| Compound | Theory | Remark | Segregation energy referenced to the solute's lowest-energy site in bulk Cu (negative values favor segregation) [eV] |
|---|---|---|---|
| Mg diffusion along the Σ3 (112)[1-10] symmetric tilt grain boundary in fcc Cu | PBEsol | the same calculation in r2SCAN missed its lab check | -0.32 |